Calculated properties

When Ge1 O4 Ti1 (No. 12) is calculated with HSE06, the E<sub>form</sub> is -2.4 eV atom⁻¹.